Relaxed structures from a DFT study of interstitial Cu at the Al core of the 30° Shockley partial in AlAs (F-43m)

They can include metastable forms and reference structures, such as a clean host or a free molecule. Learned potentials proposed many of the starting structures, and made any amorphous part.

The defect in the dipole's cell (Al288As288Cu, net moment 1 μB), relaxed in r2SCAN:
577
Lattice="21.4726 -19.6914 0.9582 20.3661 19.6914 -0.876 0 0 16.0645" pbc="T T T"
As 12.511 9.412 -0.373
Al 14.847 10.222 -0.253
Al 28.768 10.25 -0.309
As 17.216 6.141 -0.203
As 24.186 6.136 -0.168
Al 19.539 6.952 -0.168
Al 26.494 6.956 -0.222
As 19.513 9.411 -0.184
As 26.465 9.41 -0.229
Al 21.834 10.228 -0.178
As 14.874 12.69 -0.23
Al 17.209 13.504 -0.154
Al 24.154 13.508 -0.172
As 21.947 2.858 -0.086
Al 17.28 3.684 -0.136
Al 24.253 3.681 -0.107
As 21.837 12.686 -0.144
As 17.271 15.966 -0.067
As 24.179 15.965 -0.096
Al 15.213 0.408 0.034
Al 22.074 0.403 0.036
Al 19.607 16.803 -0.042
As 12.961 -0.449 0.097
Al 26.903 -2.869 0.241
Al 12.997 -2.908 0.273
As 29.332 -6.965 0.392
As 31.677 -3.637 0.4
Al 10.743 -6.279 0.467
Al 31.662 -6.122 0.487
As 10.757 -3.87 0.473
As 8.402 -7.003 0.599
Al 6.118 -2.883 0.722
Al 34.027 -2.875 0.798
As 6.177 -0.415 0.882
Al 3.93 0.436 0.965
As 34.108 -0.399 1.106
As 41.261 -0.424 1.068
Al 38.975 0.418 1.125
As 4.234 2.885 1.211
Al 6.6 3.674 1.284
As 6.652 6.141 1.379
Al 34.535 3.77 1.466
As 34.582 6.21 1.508
As 32.229 3.028 1.639
Al 8.999 6.925 1.555
Al 11.344 10.251 1.615
As 11.435 2.813 1.665
As 13.705 6.134 1.711
Al 29.949 7.019 1.661
As 29.938 9.46 1.679
Al 13.757 3.67 1.785
Al 27.713 3.692 1.847
As 20.707 6.135 1.848
As 27.66 6.149 1.779
Al 16.035 6.95 1.792
Al 23.022 6.952 1.84
As 16.02 9.413 1.768
As 22.993 9.408 1.827
Al 18.349 10.227 1.822
Al 25.307 10.226 1.788
As 25.3 12.679 1.82
As 9.569 -0.605 1.86
As 18.459 2.862 1.894
As 25.416 2.86 1.907
Al 20.774 3.678 1.91
As 18.364 12.689 1.856
Al 20.689 13.509 1.874
Al 23.061 16.806 1.938
As 30.044 -0.446 1.968
Al 25.553 0.405 2.029
As 20.738 15.97 1.958
As 16.314 -0.415 2.088
As 23.253 -0.422 2.051
Al 11.76 0.388 2.05
Al 18.611 0.409 2.051
As 18.758 -16.813 2.204
Al 21.077 -15.982 2.17
As 21.141 -13.523 2.248
As 21.079 -3.691 2.185
Al 16.435 -2.87 2.206
Al 23.394 -2.877 2.192
Al 16.528 -12.681 2.304
Al 23.467 -12.707 2.258
As 16.53 -10.229 2.331
As 23.488 -10.246 2.286
Al 18.845 -9.417 2.286
Al 25.816 -9.437 2.332
As 18.822 -6.961 2.269
As 25.806 -6.975 2.304
Al 14.181 -6.158 2.345
Al 21.138 -6.147 2.254
As 14.138 -3.703 2.295
As 28.089 -3.7 2.287
Al 30.408 -2.852 2.334
Al 32.15 0.688 2.333
Al 28.133 -6.16 2.377
Al 9.564 -2.985 2.428
As 30.493 -10.284 2.472
Al 11.894 -9.445 2.461
As 11.883 -7.004 2.489
As 32.837 -6.958 2.525
Al 7.243 -6.193 2.622
Al 35.177 -6.164 2.722
As 7.254 -3.749 2.685
As 35.228 -3.693 2.802
Al 7.52 0.397 2.816
Al 37.583 -2.886 2.898
As 2.827 -0.421 2.973
Al 0.543 0.421 3.028
As 37.753 -0.421 3.08
Al 35.466 0.432 3.188
As 7.811 2.826 3.284
As 35.651 2.886 3.435
Al 33.428 7.009 3.54
Al 10.184 3.586 3.608
As 10.179 6.074 3.592
As 12.512 9.412 3.646
Al 31.131 3.838 3.685
As 31.099 6.266 3.665
Al 12.508 6.933 3.696
Al 28.778 10.255 3.704
As 14.949 2.855 3.831
As 28.882 2.86 3.841
As 17.213 6.134 3.815
As 24.19 6.138 3.846
Al 19.537 6.949 3.85
Al 26.498 6.966 3.791
As 19.515 9.409 3.832
As 26.471 9.419 3.786
Al 14.844 10.232 3.762
Al 21.836 10.229 3.839
As 14.864 12.703 3.785
Al 24.164 13.513 3.844
As 21.947 2.859 3.928
Al 17.275 3.675 3.885
Al 24.251 3.682 3.907
As 21.845 12.689 3.872
Al 17.2 13.513 3.862
As 17.251 15.977 3.95
As 24.211 15.975 3.919
Al 22.089 0.404 4.047
Al 28.97 0.384 4.012
Al 19.587 16.806 3.974
As 19.794 -0.418 4.059
As 26.677 -0.426 4.072
Al 15.106 0.404 4.07
As 22.218 -16.81 4.171
Al 17.604 -15.984 4.223
Al 24.554 -15.984 4.184
As 17.606 -3.693 4.213
As 24.571 -3.7 4.223
Al 19.91 -2.872 4.183
As 12.791 -0.429 4.158
As 17.665 -13.523 4.297
As 24.625 -13.523 4.268
Al 19.984 -12.702 4.262
Al 26.962 -12.715 4.335
As 19.999 -10.242 4.292
Al 22.321 -9.427 4.29
As 15.352 -6.969 4.34
As 22.304 -6.968 4.271
Al 24.627 -6.158 4.298
Al 17.66 -6.147 4.278
Al 12.96 -2.883 4.293
Al 26.889 -2.874 4.262
As 13.067 -10.245 4.441
As 26.993 -10.247 4.352
Al 15.374 -9.419 4.351
As 29.34 -6.955 4.407
As 31.697 -3.599 4.398
Al 29.329 -9.435 4.457
Al 10.702 -6.157 4.489
Al 31.668 -6.092 4.497
As 10.662 -3.689 4.499
As 8.399 -6.989 4.614
Al 6.168 -2.89 4.734
Al 34.073 -2.861 4.818
As 6.372 -0.425 4.85
Al 32.26 0.673 4.923
Al 4.059 0.415 4.956
As 41.186 -0.419 5.083
Al 38.889 0.418 5.141
As 34.403 -0.443 5.22
As 4.257 2.873 5.22
Al 6.614 3.671 5.285
As 6.659 6.139 5.385
Al 34.557 3.772 5.479
As 34.591 6.213 5.528
Al 9.003 6.927 5.566
Al 11.343 10.258 5.628
As 11.401 2.793 5.694
As 32.274 3.006 5.66
As 13.696 6.12 5.73
Al 29.944 7.029 5.691
As 29.935 9.468 5.701
Al 13.738 3.651 5.808
Al 27.707 3.694 5.832
As 27.657 6.152 5.792
Al 16.028 6.944 5.807
As 16.017 9.409 5.779
As 22.993 9.406 5.843
Al 18.346 10.226 5.835
Al 25.307 10.222 5.806
As 25.297 12.675 5.84
As 18.466 2.862 5.91
As 25.411 2.861 5.92
Al 20.78 3.677 5.928
As 20.71 6.134 5.864
Al 23.026 6.95 5.855
As 18.363 12.689 5.865
Al 20.689 13.512 5.885
Al 23.063 16.812 5.941
As 30.272 -0.367 5.999
Al 18.628 0.409 6.048
As 20.74 15.973 5.962
As 16.334 -0.419 6.061
As 23.231 -0.425 6.08
Al 25.522 0.405 6.059
As 18.735 -16.814 6.217
Al 21.061 -15.984 6.184
As 21.076 -3.692 6.207
Al 16.436 -2.874 6.211
Al 23.389 -2.878 6.212
Al 11.632 0.373 6.195
As 21.135 -13.523 6.263
Al 16.533 -12.678 6.322
Al 23.462 -12.701 6.275
As 23.49 -10.24 6.301
Al 18.846 -9.415 6.305
Al 25.82 -9.429 6.349
As 18.821 -6.96 6.29
As 25.817 -6.964 6.319
Al 21.136 -6.148 6.273
As 14.14 -3.708 6.286
As 28.118 -3.673 6.296
Al 30.442 -2.804 6.335
As 16.532 -10.226 6.352
Al 14.184 -6.162 6.35
Al 28.146 -6.14 6.39
As 30.494 -10.283 6.487
Al 11.894 -9.446 6.453
As 11.885 -7.007 6.452
As 32.833 -6.95 6.536
Al 7.24 -6.202 6.645
Al 9.546 -2.984 6.603
Al 35.175 -6.162 6.75
As 7.238 -3.76 6.728
As 35.221 -3.696 6.845
Al 37.575 -2.88 6.929
As 2.843 -0.412 6.933
Al 0.55 0.421 7.001
Al 7.386 0.424 6.96
As 9.561 -0.595 7.138
As 37.758 -0.419 7.159
Al 35.472 0.447 7.264
As 7.779 2.852 7.312
As 35.662 2.9 7.463
Al 10.168 3.594 7.633
As 10.172 6.08 7.61
Al 33.426 7.015 7.554
Al 31.11 3.778 7.668
As 31.11 6.223 7.671
Al 12.504 6.935 7.711
As 12.511 9.415 7.659
Al 28.769 10.251 7.723
As 14.964 2.857 7.844
As 28.852 2.888 7.846
As 17.216 6.141 7.829
Al 26.497 6.953 7.811
As 19.513 9.412 7.846
As 26.467 9.408 7.804
Al 14.847 10.225 7.778
As 14.874 12.692 7.799
Al 29.018 0.441 7.946
Al 17.281 3.684 7.897
Al 24.259 3.678 7.928
As 24.188 6.134 7.866
Al 19.539 6.953 7.863
Al 21.834 10.229 7.854
As 21.836 12.688 7.887
Al 17.207 13.508 7.876
Al 24.153 13.508 7.859
As 24.178 15.966 7.935
As 21.951 2.857 7.95
As 17.269 15.97 7.961
Al 19.605 16.806 7.989
As 12.96 -0.449 8.129
As 19.777 -0.414 8.087
As 26.728 -0.415 8.057
Al 15.213 0.408 8.067
Al 22.083 0.402 8.081
As 22.219 -16.81 8.177
Al 17.607 -15.978 8.247
Al 24.557 -15.986 8.188
As 17.595 -3.687 8.232
As 24.583 -3.692 8.236
Al 19.903 -2.869 8.202
As 17.67 -13.518 8.316
As 24.626 -13.524 8.277
Al 19.987 -12.699 8.28
Al 26.965 -12.723 8.347
As 20.005 -10.239 8.308
Al 22.325 -9.423 8.307
As 22.311 -6.964 8.286
Al 24.634 -6.151 8.312
Al 17.653 -6.143 8.296
Al 12.997 -2.908 8.306
Al 26.904 -2.867 8.268
As 26.994 -10.252 8.366
Al 15.366 -9.416 8.368
As 15.342 -6.963 8.359
As 29.338 -6.957 8.422
As 31.687 -3.605 8.413
As 13.053 -10.229 8.458
Al 29.328 -9.436 8.471
Al 10.743 -6.278 8.499
Al 31.666 -6.094 8.512
As 10.757 -3.869 8.506
As 8.402 -7.003 8.631
Al 6.117 -2.883 8.753
Al 34.042 -2.835 8.846
As 6.175 -0.415 8.911
Al 3.926 0.437 8.993
As 41.258 -0.422 9.096
As 34.221 -0.382 9.224
Al 38.968 0.416 9.151
As 4.232 2.885 9.241
Al 6.599 3.675 9.315
As 6.652 6.142 9.411
Al 34.549 3.765 9.498
As 34.588 6.208 9.542
Al 8.999 6.927 9.586
Al 11.344 10.257 9.645
As 11.435 2.813 9.697
As 32.237 3.043 9.668
As 13.705 6.134 9.742
Al 29.952 7.023 9.692
As 29.938 9.464 9.712
Al 13.756 3.67 9.816
As 27.666 6.147 9.814
Al 16.035 6.95 9.823
As 16.021 9.413 9.797
Al 25.307 10.226 9.82
As 9.566 -0.605 9.893
As 18.46 2.863 9.927
As 25.428 2.859 9.944
Al 20.774 3.68 9.942
Al 27.725 3.689 9.875
As 20.707 6.136 9.879
Al 23.022 6.953 9.871
As 22.992 9.409 9.858
Al 18.349 10.228 9.853
As 18.364 12.689 9.885
As 25.3 12.68 9.851
Al 20.688 13.511 9.905
As 30.085 -0.437 9.988
As 20.738 15.971 9.988
Al 23.061 16.807 9.969
As 16.314 -0.414 10.121
As 23.284 -0.417 10.094
Al 11.757 0.388 10.082
Al 18.611 0.41 10.085
Al 25.595 0.406 10.076
As 18.753 -16.813 10.233
Al 21.073 -15.983 10.2
As 21.086 -3.687 10.218
Al 16.435 -2.869 10.238
Al 23.402 -2.873 10.226
Al 32.22 0.673 10.222
As 21.141 -13.523 10.279
Al 16.531 -12.68 10.337
Al 23.467 -12.706 10.29
As 23.49 -10.244 10.318
Al 18.847 -9.414 10.319
As 18.826 -6.959 10.302
As 25.811 -6.971 10.335
Al 21.141 -6.144 10.287
As 14.139 -3.702 10.327
As 28.097 -3.693 10.315
As 16.533 -10.227 10.364
Al 25.818 -9.434 10.363
Al 14.181 -6.157 10.377
Al 28.138 -6.155 10.406
Al 30.419 -2.849 10.353
As 30.493 -10.282 10.504
Al 11.896 -9.443 10.493
As 11.884 -7.002 10.521
Al 9.562 -2.984 10.46
As 32.837 -6.951 10.551
Al 7.242 -6.193 10.653
As 7.252 -3.748 10.716
Al 35.181 -6.169 10.755
As 35.239 -3.702 10.834
Al 7.518 0.397 10.847
Al 37.594 -2.889 10.935
As 2.829 -0.42 11.003
As 37.808 -0.43 11.141
Al 0.546 0.422 11.057
Al 35.522 0.401 11.205
As 7.81 2.826 11.315
As 35.664 2.87 11.47
Al 10.183 3.585 11.639
As 10.178 6.074 11.623
Al 33.439 7.014 11.571
Al 31.147 3.858 11.711
As 31.107 6.28 11.698
Al 12.508 6.932 11.727
As 12.511 9.412 11.675
Al 28.777 10.257 11.736
As 17.212 6.135 11.846
Al 26.499 6.967 11.822
As 26.471 9.42 11.818
Al 14.846 10.226 11.794
As 14.868 12.694 11.817
As 14.947 2.856 11.863
As 28.905 2.878 11.883
Al 17.273 3.676 11.916
Al 24.253 3.684 11.938
As 24.191 6.14 11.878
Al 19.536 6.95 11.881
As 19.514 9.41 11.863
Al 21.835 10.23 11.87
As 21.845 12.69 11.903
Al 17.203 13.506 11.895
Al 24.163 13.514 11.875
As 21.949 2.86 11.96
As 17.258 15.968 11.985
As 24.21 15.976 11.95
Al 19.593 16.803 12.009
As 19.798 -0.415 12.09
As 26.761 -0.411 12.128
Al 15.103 0.404 12.101
Al 22.096 0.406 12.077
Al 29.071 0.417 12.051
As 22.217 -16.808 12.201
Al 24.553 -15.983 12.214
As 17.608 -3.691 12.245
Al 19.913 -2.87 12.215
As 12.788 -0.429 12.19
Al 17.608 -15.985 12.257
As 17.67 -13.523 12.33
As 24.625 -13.522 12.3
Al 19.987 -12.7 12.294
As 20.003 -10.239 12.324
Al 22.325 -9.423 12.322
As 22.311 -6.962 12.303
Al 24.635 -6.15 12.33
Al 17.662 -6.145 12.31
As 24.587 -3.689 12.256
Al 12.959 -2.882 12.325
Al 26.909 -2.868 12.296
Al 26.962 -12.714 12.367
As 26.994 -10.245 12.384
Al 15.377 -9.416 12.383
As 15.355 -6.966 12.372
As 29.342 -6.953 12.438
As 31.699 -3.598 12.43
As 13.071 -10.241 12.474
Al 29.329 -9.434 12.489
Al 10.702 -6.155 12.521
Al 31.671 -6.096 12.527
As 10.661 -3.688 12.531
As 8.398 -6.988 12.646
Al 6.168 -2.89 12.767
Al 34.077 -2.887 12.846
Al 32.319 0.744 12.793
As 6.372 -0.425 12.883
Al 4.059 0.415 12.988
As 41.213 -0.423 13.123
Al 38.926 0.419 13.183
As 34.44 -0.461 13.272
As 4.256 2.874 13.251
Al 6.613 3.67 13.317
As 6.659 6.138 13.417
Al 34.584 3.776 13.506
As 34.599 6.216 13.561
Al 9.003 6.925 13.598
As 11.4 2.792 13.727
As 32.292 3.026 13.697
Al 29.945 7.031 13.724
As 29.935 9.469 13.733
Al 11.343 10.253 13.659
Al 13.737 3.65 13.839
As 13.695 6.119 13.761
As 27.657 6.155 13.824
Al 16.028 6.942 13.84
As 16.017 9.407 13.813
Al 25.306 10.223 13.837
As 18.464 2.863 13.941
Al 27.705 3.699 13.868
As 20.709 6.136 13.895
Al 23.024 6.952 13.886
As 22.992 9.407 13.875
Al 18.347 10.223 13.869
As 18.365 12.685 13.9
As 25.297 12.676 13.872
Al 20.69 13.509 13.919
As 25.411 2.863 13.951
Al 20.778 3.679 13.957
As 20.743 15.97 13.998
Al 23.066 16.811 13.975
As 16.332 -0.419 14.09
As 23.242 -0.422 14.106
As 30.386 -0.368 14.142
Al 18.624 0.409 14.076
Al 25.534 0.408 14.085
Al 21.067 -15.982 14.218
As 21.08 -3.69 14.238
Al 16.436 -2.873 14.242
Al 23.394 -2.876 14.243
Al 11.631 0.373 14.229
As 18.743 -16.812 14.252
As 21.139 -13.521 14.296
Al 23.464 -12.699 14.307
As 23.492 -10.237 14.334
Al 18.849 -9.413 14.337
As 18.824 -6.958 14.322
Al 21.139 -6.146 14.305
As 14.14 -3.708 14.317
As 28.128 -3.667 14.334
Al 16.54 -12.674 14.353
As 16.535 -10.223 14.384
Al 25.822 -9.426 14.381
As 25.821 -6.96 14.352
Al 14.184 -6.161 14.382
Al 28.151 -6.14 14.423
Al 30.465 -2.837 14.391
As 30.494 -10.285 14.519
Al 11.895 -9.445 14.484
As 11.885 -7.005 14.484
As 32.833 -6.956 14.569
Al 9.545 -2.984 14.637
Al 7.24 -6.201 14.678
Al 35.178 -6.177 14.78
As 7.238 -3.76 14.761
As 35.228 -3.711 14.872
Al 37.584 -2.892 14.963
As 2.852 -0.414 14.97
Al 0.562 0.421 15.042
Al 7.385 0.424 14.994
As 9.561 -0.595 15.176
As 37.787 -0.431 15.195
Cu 32.669 0.016 15.171
Al 35.519 0.453 15.295
As 7.779 2.852 15.344
As 35.669 2.902 15.504
As 10.172 6.079 15.642
Al 33.425 7.015 15.584
Al 10.167 3.593 15.665
Al 31.105 3.774 15.711
As 31.109 6.218 15.702
Al 12.504 6.933 15.744
As 14.963 2.857 15.876
As 28.845 2.889 15.88
Al 28.997 0.445 16.016
As 19.77 -0.415 16.113
As 26.714 -0.418 16.088
As 22.222 -16.81 16.211
Al 24.559 -15.986 16.222
Al 19.901 -2.87 16.232
Al 17.618 -15.975 16.283
As 17.672 -13.517 16.349
As 24.626 -13.525 16.31
Al 19.989 -12.698 16.313
As 20.005 -10.239 16.34
Al 22.325 -9.423 16.34
As 22.311 -6.964 16.318
Al 24.633 -6.152 16.345
Al 17.652 -6.144 16.328
As 17.593 -3.688 16.262
As 24.583 -3.693 16.268
Al 26.965 -12.725 16.379
As 26.991 -10.256 16.399
Al 15.365 -9.416 16.399
As 15.341 -6.963 16.391
As 13.051 -10.229 16.489
Al 29.325 -9.443 16.504
